DFT results

Crystal  Symmetry  Case  Theory  Remark  Energy of formation [eV]
LaLuSc₂Se₆  P3m1, #156  neutral La antisite on the Sc site (site 2 of 2), 30 atoms per supercell, pure elements as reference  WC  doubtful: it includes the strain energy of another functional's geometry  -0.88